β-Ga2O3 (C2/m), Mg on Ga's site, octahedral Ga site, charge -1 / PBEsol (partly with r2SCAN force constants) + T-matrix (remark: not checked against measurements; the defect's scattering is probably a little low; a charged defect's resonance can depend on the cell's size) / lowest resonant phonon-scattering frequency (sharp or broad, from the scattering phase shifts) 5.6 THz